Simulation summary

[PBEsol+D3(BJ)] Sr-Au-Al compound SrAu3Al2 in #191: formation energy = -0.57 eV/atom
[revM11] Rb2K2AgAuAs2 in Pm: calculated band gap = 5.57 eV
[PBEsol+D3(BJ)] CsCl-type BaS, pressurized to 1.5 GPa (remark: doubtful): hole mass (harmonic mean over directions) = 0.379 m_e
[rVV10] C10H8Br2Cl2N2Pt in #2, pressurized to 4 GPa: lowest optical phonon at the zone centre (negative if imaginary) = 53.32 cm⁻¹
[DFT (PBEsol)] Fe2PdMn6 in C2/m (remark: not the ground state; doubtful): density of states within about 0.2 eV of the Fermi level = 1.208 states/eV per atom, spin polarisation near the Fermi level = 1.90 %, largest spin moment on one atom = 1.973 μB
[r2SCAN+rVV10] Mo2TiSe3Te3 in P3m1: reflectance at 589 nm = 33.51 %, refractive index at 589 nm = 2.410, refractive index at 193 nm = 1.524, extinction coefficient at 193 nm = 1.646
[rVV10] C10H10AuN2Se8 in #2: volume = 14.8 Å³/atom
[r2SCAN+D3(BJ)] TaNb2MoS8 in Pmm2, at 1.5 GPa: lattice constant a = 3.277 Å, lattice constant b = 11.96 Å, lattice constant c = 5.684 Å, density = 5.363 g/cm³, mean distance to the nearest neighbour = 2.437 Å, shortest distance from S to its first shell of neighbours = 2.420 Å